First-principles data

| Compound | Symmetry | Case | Method | Remark | Result |
|---|---|---|---|---|---|
| trimolybdenum silicide | Pm-3n | Si on the Mo site (Si_Mo) | r²SCAN | - | Ω_rel (supercell size: 128 sites) -1.3 Å^3; Bader net charge of the silicon atom in the antisite defect 0.07 e |
| trinickel silicide | Pm-3m | H interstitial (H_i), most stable position, H coordination: 6 Ni | r²SCAN | rough, from a coarse k-mesh | relaxation volume ΔV_rel 2.3 Å^3 |
| B2 ruthenium monoaluminide | Pm-3m | Ta-on-Al substitution (Ta_Al) | RPBE | not checked against measurements | relaxation volume ΔV_rel 5.1 Å^3; biaxial strain coefficient of the formation energy, (001) plane, tensile strain positive -66 meV/%; strain coefficient of the formation energy for uniaxial stress along [100], tension positive -22 meV/% |
| copper dialuminide | I4/mcm | In-on-Cu substitution (In_Cu) | r²SCAN | - | Ω_rel (supercell size: 192 sites) 18.9 Å^3; shortest defect–Cu distance 2.47 angstrom |
| indium gallium zinc oxide | P2/m | H–Zn defect pair (H_i–Zn_Ga), cation-ordered phase, lowest-total-energy configuration at each defect charge | r²SCAN | not checked against measurements | defect relaxation volume for q = 0 6.4 Å^3; rate of change of formation energy with (001) in-plane biaxial tensile strain at charge 0 -1 meV/%; slope of defect formation energy vs. axial tensile strain, uniaxial stress in the [100] direction, q = 0 -5 meV/% |
| ferroelectric orthorhombic hafnium dioxide | - | Cu interstitial (Cu_i), lowest-energy structure on the migration pathway | r²SCAN | not checked against measurements | ΔV_rel (q = +1, EF = EV) 9.0 Å^3; Ω_rel for q = +1 with EF at the conduction-band minimum 10.8 Å^3 |
| Si2N2O | Cmc21 | N on O's site, in its lowest form at each charge | r²SCAN | not checked against measurements | ΔV_rel (q = +1, EF = EV) 1.4 Å^3; Ω_rel for q = +1 with EF at the conduction-band minimum 12.1 Å^3 |
| monoclinic zirconium oxide | P21/c | Ga interstitial (Ga_i), lowest-energy structure on the migration pathway | HSE06 | a rival form or path lies close; not checked against measurements | ΔV_rel (q = +3, EF = EV) 9.7 Å^3; Ω_rel for q = +3 with EF at the conduction-band minimum 8.0 Å^3 |
| β-trisilicon tetranitride | - | C–B defect pair (C_Si–B_Si), lowest-energy configuration for each charge state | DD-r²SCAN | not checked against measurements | ΔV_rel (q = +1, EF = EV) -10.2 Å^3; Ω_rel for q = +1 with EF at the conduction-band minimum -7.9 Å^3 |
| bixbyite In2O3 | Ia-3 | Re on In's site, in its lowest form at each charge | HSE06 | not checked against measurements | ΔV_rel (q = +2, EF = EV) -3.0 Å^3; Ω_rel for q = +2 with EF at the conduction-band minimum 8.8 Å^3 |
| NiSi2 | Fm-3m | Si vacancy | r²SCAN | - | Ω_rel (supercell size: 96 sites) -9.1 Å^3 |
| gold | Fm-3m | substitutional Si impurity (Si_Au) | r²SCAN | - | Ω_rel (supercell size: 216 sites) -1.5 Å^3; shortest defect–Au distance 2.69 angstrom; displacement of the Si defect atom from its site center 0.34 angstrom; Bader charge of the Si defect atom 0.61 e |
| 4H-carborundum | - | Mo-on-Si substitution (Mo_Si), lowest-energy configuration for each charge state | HSE06 | not checked against measurements | ΔV_rel (q = +2, EF = EV) 5.0 Å^3; Ω_rel for q = +2 with EF at the conduction-band minimum 5.7 Å^3; strain derivative of the defect formation energy, dE_f/dε, for biaxial tension in the (001) plane, q = +2, EF at the VBM -214 meV/%; ∂E_form/∂ε for [100] uniaxial loading with free lateral relaxation, tensile strain positive, charge +2, Fermi energy at the VBM -85 meV/% |
| CuAu-type In0.5Ga0.5As | - | H interstitial (H_i), chemically ordered alloy, most stable configuration on the diffusion path | HSE06 | a rival form or path lies close; not checked against measurements | ΔV_rel (q = +1, EF = EV) 15.1 Å^3; Ω_rel for q = +1 with EF at the conduction-band minimum 31.7 Å^3 |
| Ni | Fm-3m | Fe on Ni's site | PBEsol | the same calculation in RPBE missed its lab check | relaxation volume ΔV_rel 0.8 Å^3; biaxial strain coefficient of the formation energy, (111) plane, tensile strain positive -16 meV/%; strain coefficient of the formation energy for uniaxial stress along [100], tension positive -3 meV/% |
| iridium | Fm-3m | substitutional Ar impurity (Ar_Ir) | r²SCAN | - | Ω_rel (supercell size: 216 sites) 6.4 Å^3; shortest defect–Ir distance 2.80 angstrom; Bader charge of the Ar defect atom -0.08 e |
| carbon | Fd-3m | Si interstitial (Si_i), lowest-energy structure on the migration pathway | r²SCAN | this method missed its lab check | defect relaxation volume for q = 0 19.6 Å^3 |
| wolfram | Im-3m | substitutional Ar impurity (Ar_W) | r²SCAN | - | Ω_rel (supercell size: 216 sites) 2.6 Å^3; shortest defect–W distance 2.78 angstrom; Bader charge of the Ar defect atom -0.29 e |
| wurtzite AlN | P63mc | C on N's site next to Ti on Al's site, in its lowest form at each charge | HSE06 | not checked against measurements | ΔV_rel (q = -1, EF = EV) 8.8 Å^3; Ω_rel for q = -1 with EF at the conduction-band minimum 1.8 Å^3; strain derivative of the defect formation energy, dE_f/dε, for biaxial tension in the (001) plane, q = -1, EF at the VBM -318 meV/%; dE_f/dε for uniaxial stress ∥ [100] (ε > 0 in tension, q = -1, EF = E_VBM, min. over orientations) -129 meV/%; max. dE_f/dε over orientations (uniaxial stress ∥ [100], tensile ε > 0, q = -1, EF = E_VBM) -105 meV/% |
| gallium(III) nitride | - | F interstitial (F_i), lowest-energy configuration for each charge state | HSE06 | not checked against measurements | ΔV_rel (q = +1, EF = EV) 11.6 Å^3; Ω_rel for q = +1 with EF at the conduction-band minimum 17.7 Å^3; strain derivative of the defect formation energy, dE_f/dε, for biaxial tension in the (001) plane, q = +1, EF at the VBM -95 meV/%; dE_f/dε for uniaxial stress ∥ [100] (ε > 0 in tension, q = +1, EF = E_VBM, min. over orientations) -44 meV/%; max. dE_f/dε over orientations (uniaxial stress ∥ [100], tensile ε > 0, q = +1, EF = E_VBM) -27 meV/% |
| β-Ga2O3 | C2/m | N on O's site, in its lowest form at each charge | HSE06 | not checked against measurements | ΔV_rel (q = -1, EF = EV) 3.8 Å^3; Ω_rel for q = -1 with EF at the conduction-band minimum -3.6 Å^3; strain derivative of the defect formation energy, dE_f/dε, for biaxial tension in the (001) plane, q = -1, EF at the VBM -67 meV/%; ∂E_form/∂ε for [100] uniaxial loading with free lateral relaxation, tensile strain positive, charge -1, Fermi energy at the VBM -29 meV/% |
| zinc(II) oxide | - | Zn vacancy defect (Vac_Zn), lowest-energy configuration for each charge state | HSEsol | not checked against measurements | ΔV_rel (q = -2, EF = EV) 1.5 Å^3; Ω_rel for q = -2 with EF at the conduction-band minimum -3.2 Å^3; strain derivative of the defect formation energy, dE_f/dε, for biaxial tension in the (001) plane, q = -2, EF at the VBM -22 meV/%; ∂E_form/∂ε for [100] uniaxial loading with free lateral relaxation, tensile strain positive, charge -2, Fermi energy at the VBM -6 meV/% |
| elemental silver | - | substitutional Sn impurity (Sn_Ag) | PBEsol | this method missed its lab check | relaxation volume ΔV_rel 6.1 Å^3; biaxial strain coefficient of the formation energy, (111) plane, tensile strain positive -51 meV/%; strain coefficient of the formation energy for uniaxial stress along [100], tension positive -7 meV/% |
| rock salt zirconium mononitride | - | Ir-on-Zr substitution (Ir_Zr) | RPBE | not checked against measurements | relaxation volume ΔV_rel -2.4 Å^3; biaxial strain coefficient of the formation energy, (001) plane, tensile strain positive 56 meV/%; strain coefficient of the formation energy for uniaxial stress along [100], tension positive 23 meV/% |
| diamond cubic Si | Fd-3m | B on Si's site next to interstitial C, in its lowest form at each charge | HSE06 | - | defect relaxation volume for q = 0 -2.0 Å^3; (dE_f/dε_∥)_min over orientations, (001) biaxial strain, tension positive, q = 0 -59 meV/%; biaxial strain coefficient of the defect formation energy ((001) plane, tensile positive), highest value over all orientations, charge state 0 165 meV/%; rate of change of the formation energy with uniaxial-stress tensile strain along [110], q = 0, lowest value over orientations -27 meV/%; strain sensitivity of the defect formation energy under [110] uniaxial tensile stress, signed maximum over orientations (q = 0) 102 meV/% |
| zinc blende boron nitride | - | F interstitial (F_i), lowest-energy structure on the migration pathway | r²SCAN | depends on the cell's size; not checked against measurements | ΔV_rel (q = +1, EF = EV) 10.6 Å^3; Ω_rel for q = +1 with EF at the conduction-band minimum 11.2 Å^3 |
| tetragonal moly disilicide | - | Li-on-Mo substitution (Li_Mo) | RPBE | not checked against measurements | relaxation volume ΔV_rel 1.3 Å^3; biaxial strain coefficient of the formation energy, (001) plane, tensile strain positive -26 meV/%; strain coefficient of the formation energy for uniaxial stress along [100], tension positive -10 meV/% |
| α-quartz silicon dioxide | P3221 | As-on-O substitution (As_O), lowest-energy configuration for each charge state | HSE06 | not checked against measurements | ΔV_rel (q = -1, EF = EV) 37.3 Å^3; Ω_rel for q = -1 with EF at the conduction-band minimum 20.5 Å^3; strain derivative of the defect formation energy, dE_f/dε, for biaxial tension in the (001) plane, q = -1, EF at the VBM -150 meV/%; dE_f/dε for uniaxial stress ∥ [100] (ε > 0 in tension, q = -1, EF = E_VBM, min. over orientations) -100 meV/%; max. dE_f/dε over orientations (uniaxial stress ∥ [100], tensile ε > 0, q = -1, EF = E_VBM) -57 meV/% |
| ditantalum silicide | I4/mcm | Ta_Si–Si_i defect pair, lowest-energy configuration found | r²SCAN | - | Ω_rel (supercell size: 96 sites) 27.2 Å^3; Bader net charge of the tantalum atom in the antisite defect -0.19 e; Bader charge of the Si interstitial -0.63 e |
| alpha-titanium | - | substitutional Ru impurity (Ru_Ti) | r²SCAN | the same calculation in PBEsol missed its lab check | relaxation volume ΔV_rel -4.7 Å^3; biaxial strain coefficient of the formation energy, (001) plane, tensile strain positive 21 meV/%; dE_f/dε for uniaxial stress ∥ [100] (ε > 0 in tension, min. over orientations) -65 meV/%; dE_f/dε for uniaxial stress ∥ [100] (ε > 0 in tension, max. over orientations) 42 meV/% |
| ruthenium metal | - | vacancy–Nb defect pair (Vac_Ru–Nb_Ru), lowest-energy structure on the migration pathway | r²SCAN | a rival form or path lies close; the same calculation in PBEsol missed its lab check | relaxation volume ΔV_rel -0.3 Å^3 |
| nickel monosilicide | Pnma | Ni vacancy defect (Vac_Ni) | r²SCAN | - | Ω_rel (supercell size: 192 sites) -4.2 Å^3; vacancy-to-nearest-Si distance 2.09 angstrom |